Computed values

CaPt$_3$Si in I4mm; PBEsol; ρλ perpendicular to the c-axis: 28.00 10⁻¹⁶ Ω m²; c-axis resistivity scaling figure of merit (ρ$_{0λ}$): 28.99 10⁻¹⁶ Ω m²; ν (Hill average): 0.336; longitudinal wave velocity of the polycrystalline aggregate: 4.370 km s⁻¹; shear sound speed (polycrystalline): 2.174 km s⁻¹; Debye temperature (elastic): 279.8 K
iridium (Ir), -1.5% uniaxial strain along [111]; r²SCAN+D3(BJ); ρλ perpendicular to the c-axis: 3.654 10⁻¹⁶ Ω m²; c-axis resistivity scaling figure of merit (ρ$_{0λ}$): 3.794 10⁻¹⁶ Ω m²; ΔE vs. the undeformed cell: 6.740 meV atom⁻¹; longitudinal stress in uniaxial tension (+) or compression (−): -10.45 GPa
MgLaY in I4mm; PBEsol; ρλ perpendicular to the c-axis: 13.66 10⁻¹⁶ Ω m²; c-axis resistivity scaling figure of merit (ρ$_{0λ}$): 24.03 10⁻¹⁶ Ω m²; ν (Hill average): 0.279; longitudinal wave velocity of the polycrystalline aggregate: 3.705 km s⁻¹; shear sound speed (polycrystalline): 2.053 km s⁻¹; Debye temperature (elastic): 219.1 K
ScLiGa$_2$ in R$\bar{3}$m, on the lattice of ScCuGa2; r²SCAN; ρλ perpendicular to the c-axis: 16.53 10⁻¹⁶ Ω m²; c-axis resistivity scaling figure of merit (ρ$_{0λ}$): 15.02 10⁻¹⁶ Ω m²
Zr$_2$WRh in P4/mmm; r²SCAN; ρλ perpendicular to the c-axis: 11.30 10⁻¹⁶ Ω m²; c-axis resistivity scaling figure of merit (ρ$_{0λ}$): 15.88 10⁻¹⁶ Ω m²
MoCu3 in P4/mmm, on the lattice of TaCu3; PBEsol; ρλ perpendicular to the c-axis: 6.444 10⁻¹⁶ Ω m²; c-axis resistivity scaling figure of merit (ρ$_{0λ}$): 12.19 10⁻¹⁶ Ω m²
YGaSi$_2$ in P4/mmm; PBEsol; ρλ perpendicular to the c-axis: 9.571 10⁻¹⁶ Ω m²; c-axis resistivity scaling figure of merit (ρ$_{0λ}$): 9.047 10⁻¹⁶ Ω m²; ν (Hill average): 0.288; longitudinal wave velocity of the polycrystalline aggregate: 5.374 km s⁻¹; shear sound speed (polycrystalline): 2.933 km s⁻¹; Debye temperature (elastic): 373.5 K
TaTiSi in I4/mmm; PBEsol; ρλ perpendicular to the c-axis: 10.23 10⁻¹⁶ Ω m²; c-axis resistivity scaling figure of merit (ρ$_{0λ}$): 22.10 10⁻¹⁶ Ω m²; ν (Hill average): 0.292; longitudinal wave velocity of the polycrystalline aggregate: 5.745 km s⁻¹; shear sound speed (polycrystalline): 3.114 km s⁻¹; Debye temperature (elastic): 416.8 K
SrPtZn2 in R-3m; r²SCAN; ρλ perpendicular to the c-axis: 10.63 10⁻¹⁶ Ω m²; c-axis resistivity scaling figure of merit (ρ$_{0λ}$): 39.38 10⁻¹⁶ Ω m²
LaAuN in P4/nmm; PBEsol; ρλ perpendicular to the c-axis: 25.19 10⁻¹⁶ Ω m²; c-axis resistivity scaling figure of merit (ρ$_{0λ}$): 11.01 10⁻¹⁶ Ω m²; ν (Hill average): 0.302; longitudinal wave velocity of the polycrystalline aggregate: 4.306 km s⁻¹; shear sound speed (polycrystalline): 2.294 km s⁻¹; Debye temperature (elastic): 292.7 K
Zr2Ti3Ir in R-3m; PBEsol; ρλ perpendicular to the c-axis: 16.28 10⁻¹⁶ Ω m²; c-axis resistivity scaling figure of merit (ρ$_{0λ}$): 13.25 10⁻¹⁶ Ω m²; ν (Hill average): 0.327; longitudinal wave velocity of the polycrystalline aggregate: 5.263 km s⁻¹; shear sound speed (polycrystalline): 2.670 km s⁻¹; Debye temperature (elastic): 341.5 K
Ti$_2$PdN in R$\bar{3}$m; PBEsol; ρλ perpendicular to the c-axis: 10.05 10⁻¹⁶ Ω m²; ν (Hill average): 0.314; longitudinal wave velocity of the polycrystalline aggregate: 6.642 km s⁻¹; shear sound speed (polycrystalline): 3.462 km s⁻¹; Debye temperature (elastic): 498.0 K
IrCu$_2$ in P$\bar{3}$m1; vdW-DF-C09; ρλ perpendicular to the c-axis: 7.402 10⁻¹⁶ Ω m²; c-axis resistivity scaling figure of merit (ρ$_{0λ}$): 9.018 10⁻¹⁶ Ω m²
Y$_2$Pt$_3$Si in R$\bar{3}$m; PBEsol; ρλ perpendicular to the c-axis: 23.94 10⁻¹⁶ Ω m²; c-axis resistivity scaling figure of merit (ρ$_{0λ}$): 9.317 10⁻¹⁶ Ω m²; ν (Hill average): 0.293; longitudinal wave velocity of the polycrystalline aggregate: 4.731 km s⁻¹; shear sound speed (polycrystalline): 2.560 km s⁻¹; Debye temperature (elastic): 326.9 K
Pd$_3$Al in I4/mmm; r²SCAN; ρλ perpendicular to the c-axis: 12.70 10⁻¹⁶ Ω m²; c-axis resistivity scaling figure of merit (ρ$_{0λ}$): 8.139 10⁻¹⁶ Ω m²
BaLaTe$_2$ in R$\bar{3}$m; r²SCAN; ρλ perpendicular to the c-axis: 23.13 10⁻¹⁶ Ω m²; c-axis resistivity scaling figure of merit (ρ$_{0λ}$): 25.02 10⁻¹⁶ Ω m²
MoNi in P4/mmm; r²SCAN; ρλ perpendicular to the c-axis: 4.979 10⁻¹⁶ Ω m²; c-axis resistivity scaling figure of merit (ρ$_{0λ}$): 7.888 10⁻¹⁶ Ω m²
CaYPt$_2$ in P4/mmm; r²SCAN; ρλ perpendicular to the c-axis: 11.98 10⁻¹⁶ Ω m²; c-axis resistivity scaling figure of merit (ρ$_{0λ}$): 11.18 10⁻¹⁶ Ω m²
Sr$_2$NiGe in R3m; r²SCAN; ρλ perpendicular to the c-axis: 16.64 10⁻¹⁶ Ω m²; c-axis resistivity scaling figure of merit (ρ$_{0λ}$): 89.94 10⁻¹⁶ Ω m²
VTaCN in P-6m2; BEEF-vdW; ρλ perpendicular to the c-axis: 12.17 10⁻¹⁶ Ω m²; c-axis resistivity scaling figure of merit (ρ$_{0λ}$): 5.364 10⁻¹⁶ Ω m²
LaIrSn3 in I4mm; PBEsol; ρλ perpendicular to the c-axis: 29.61 10⁻¹⁶ Ω m²; c-axis resistivity scaling figure of merit (ρ$_{0λ}$): 21.24 10⁻¹⁶ Ω m²; ν (Hill average): 0.367; longitudinal wave velocity of the polycrystalline aggregate: 3.662 km s⁻¹; shear sound speed (polycrystalline): 1.677 km s⁻¹; Debye temperature (elastic): 193.3 K
AgHfZn$_4$ in P6/mmm; PBEsol; ρλ perpendicular to the c-axis: 13.64 10⁻¹⁶ Ω m²; c-axis resistivity scaling figure of merit (ρ$_{0λ}$): 8.438 10⁻¹⁶ Ω m²; ν (Hill average): 0.304; longitudinal wave velocity of the polycrystalline aggregate: 4.283 km s⁻¹; shear sound speed (polycrystalline): 2.274 km s⁻¹; Debye temperature (elastic): 303.1 K
TiInSeS in R3m; PBEsol; ρλ perpendicular to the c-axis: 13.94 10⁻¹⁶ Ω m²; c-axis resistivity scaling figure of merit (ρ$_{0λ}$): 46.87 10⁻¹⁶ Ω m²
MgB in R-3m; PBEsol; ρλ perpendicular to the c-axis: 11.18 10⁻¹⁶ Ω m²; c-axis resistivity scaling figure of merit (ρ$_{0λ}$): 19.82 10⁻¹⁶ Ω m²
Sc$_2$Zr$_2$Ag in I4/mmm; PBEsol; ρλ perpendicular to the c-axis: 9.841 10⁻¹⁶ Ω m²; c-axis resistivity scaling figure of merit (ρ$_{0λ}$): 15.48 10⁻¹⁶ Ω m²; ν (Hill average): 0.325; longitudinal wave velocity of the polycrystalline aggregate: 4.675 km s⁻¹; shear sound speed (polycrystalline): 2.380 km s⁻¹; Debye temperature (elastic): 286.9 K
TaIrCoAl in P4mm; r²SCAN; ρλ perpendicular to the c-axis: 8.975 10⁻¹⁶ Ω m²; c-axis resistivity scaling figure of merit (ρ$_{0λ}$): 9.629 10⁻¹⁶ Ω m²
molybdenum phosphide (MoP) in P$\bar{6}$m2; PBEsol; ρλ perpendicular to the c-axis: 12.39 10⁻¹⁶ Ω m²; c-axis resistivity scaling figure of merit (ρ$_{0λ}$): 9.027 10⁻¹⁶ Ω m²
Zr$_2$InN in R$\bar{3}$m; PBEsol; ρλ perpendicular to the c-axis: 18.10 10⁻¹⁶ Ω m²; c-axis resistivity scaling figure of merit (ρ$_{0λ}$): 17.62 10⁻¹⁶ Ω m²
TiHfAu in P4/nmm; PBEsol; ρλ perpendicular to the c-axis: 8.472 10⁻¹⁶ Ω m²; c-axis resistivity scaling figure of merit (ρ$_{0λ}$): 20.92 10⁻¹⁶ Ω m²; ν (Hill average): 0.312; longitudinal wave velocity of the polycrystalline aggregate: 3.997 km s⁻¹; shear sound speed (polycrystalline): 2.087 km s⁻¹; Debye temperature (elastic): 264.4 K
δ-hafnium nitride, -1% biaxial strain in the (111) plane; r²SCAN; ρλ perpendicular to the c-axis: 6.735 10⁻¹⁶ Ω m²; c-axis resistivity scaling figure of merit (ρ$_{0λ}$): 6.538 10⁻¹⁶ Ω m²; ΔE vs. the undeformed cell: 3.594 meV atom⁻¹; average in-plane stress (σ$_{xx}$ + σ$_{yy}$)/2 (tensile > 0): -5.014 GPa
Ni2AuIn in P4/mmm, on the lattice of Pd2AuIn; PBEsol; ρλ perpendicular to the c-axis: 31.91 10⁻¹⁶ Ω m²; c-axis resistivity scaling figure of merit (ρ$_{0λ}$): 20.53 10⁻¹⁶ Ω m²
NbRhNi in I4mm; r²SCAN; ρλ perpendicular to the c-axis: 13.20 10⁻¹⁶ Ω m²; c-axis resistivity scaling figure of merit (ρ$_{0λ}$): 18.12 10⁻¹⁶ Ω m²